Simulation summary

- cubic HfO₂ (Fm3̄m): PBE (remark: doubtful: it includes the strain energy of another functional's geometry) energy per atom referenced to the P42/nmc structure 35.38 meV per atom
- anatase TiO2 (I41/amd): PBEsol energy per atom referenced to the P42/nmc structure -115.8 meV per atom
- ZrSe2 (Fm-3m): SevenNet-0 (machine-learned potential) (remark: doubtful: it includes the strain energy of another functional's geometry) energy per atom referenced to the P42/nmc structure -12.65 meV per atom
- S₂Zr (P2₁/c): PET-MAD-S 1.6+D3(BJ) (machine-learned potential) energy per atom referenced to the P42/nmc structure -179.2 meV per atom
- rutile-type O₂Zr: PET-OMAD-S (machine-learned potential) energy per atom referenced to the P42/nmc structure 51.67 meV per atom
- tetragonal BH₄Na (P4₂/nmc), relaxed from P4̄21c: LDA energy per atom referenced to the P42/nmc structure -0.010 meV per atom